Simulation summary

[rev-vdW-DF2] Ge2BiSbS2Te3 (Cm, #8): avg. distance from Bi to its 3 NNs = 2.915 Å, avg. distance from Sb to its 3 NNs = 2.832 Å
[DFT (r2SCAN)] Bi3SnIn4Au4 (Pm, #6): avg. distance from Bi to its 3 NNs = 2.947 Å, avg. distance from Sn to its 3 NNs = 2.865 Å